Calculated properties

r2SCAN+rVV10 on rescaled PBEsol geometries run on Cu in Fm-3m, step along [001] on the (110) surface, unreconstructed, one layer high (remark: not checked against measurements; not resolved from the numerical error) finished: step-step interaction coefficient A (energy per unit length A/w², terrace width w) = 29 meV Å
RPBE on rescaled PBEsol geometries run on cubic Ir in Fm-3m, No. 225, step edge parallel to [011] between (100) terraces, non-reconstructed, one atomic layer in height (remark: not checked against measurements; not converged with the slab's thickness or the k-mesh; fitted to a few narrow terraces) finished: step-step interaction coefficient A (energy per unit length A/w², terrace width w) = 290 meV Å
LDA on rescaled PBEsol geometries run on cubic RuAl in Pm-3m, No. 221, step running parallel to [010] on Al-terminated (100) terraces, non-reconstructed, one atomic layer in height (remark: not checked against measurements; not resolved from the numerical error) finished: step-step interaction coefficient A (energy per unit length A/w², terrace width w) = 336 meV Å
LDA on rescaled PBEsol geometries run on Mo in Im-3m, step along [001] on the (110) surface, unreconstructed, one layer high (remark: not checked against measurements; not resolved from the numerical error) finished: step-step interaction coefficient A (energy per unit length A/w², terrace width w) = -146 meV Å
r2SCAN+rVV10 on rescaled PBEsol geometries run on cubic Rh in Fm-3m, No. 225, densely packed, square-faceted A step on the (111) facet, non-reconstructed, one atomic layer in height (remark: not checked against measurements; run without spin, though a magnetic state lies lower; not resolved from the numerical error) finished: step-step interaction coefficient A (energy per unit length A/w², terrace width w) = 144 meV Å
r2SCAN+rVV10 on rescaled PBEsol geometries run on cubic NiAl in Pm-3m, No. 221, step edge parallel to [1-10] between (110) terraces, non-reconstructed, one atomic layer in height (remark: not checked against measurements; not resolved from the numerical error) finished: step-step interaction coefficient A (energy per unit length A/w², terrace width w) = 345 meV Å
RPBE on rescaled PBEsol geometries run on cubic Ta in Im-3m, No. 229, step edge parallel to [1-11] between (110) terraces, non-reconstructed, one atomic layer in height (remark: not checked against measurements; not resolved from the numerical error) finished: step-step interaction coefficient A (energy per unit length A/w², terrace width w) = 405 meV Å
DFT (PBEsol) run on cubic TiN in Fm-3m, No. 225, step edge parallel to [010] between (100) terraces, non-reconstructed, one atomic layer in height (remark: not checked against measurements; fitted to a few narrow terraces) finished: step-step interaction coefficient A (energy per unit length A/w², terrace width w) = 852 meV Å
DFT (PBEsol) run on Ru in P63/mmc, step along [0001] on the (10-10) surface, unreconstructed, one layer high (remark: not checked against measurements; fitted to a few narrow terraces) finished: step-step interaction coefficient A (energy per unit length A/w², terrace width w) = 254 meV Å
LDA on rescaled PBEsol geometries run on cubic W in Im-3m, No. 229, step edge parallel to [1-11] between (110) terraces, non-reconstructed, one atomic layer in height (remark: not checked against measurements; not resolved from the numerical error) finished: step-step interaction coefficient A (energy per unit length A/w², terrace width w) = -60 meV Å